DFT results

crystal; symmetry; method; lowest principal value of ρ_e-ph at 300 K from the r2SCAN functional [μΩ·cm]; ρ_max/ρ_min over crystal directions in r2SCAN; r2SCAN electron-phonon resistivity at 77 K in the Ziman approximation [μΩ·cm]; r2SCAN relative temperature coefficient of the electron-phonon resistivity, d(ln ρ)/dT, at 300 K [% per K]; Drude relaxation time at 300 K (r2SCAN) [fs]; plasma energy ħω_p (r2SCAN) [eV]
KRh2Sb2; I4/mmm; r²SCAN; 23.94; 4.19; 6.37; 0.348; 14.7; 3.22